Calculated properties

compound  space group  functional  result
BaPdAuSb2  P21/m  r²SCAN+rVV10  DOS(EF) (with SOC) 0.34 per eV per atom
Nb3In  P4/mmm  r²SCAN  spectral reflectance R(λ) at 450 nm 53 %; spectral reflectance R(λ) at 550 nm 61 %; spectral reflectance R(λ) at 633 nm 61 %; spectral reflectance R(λ) at 650 nm 61 %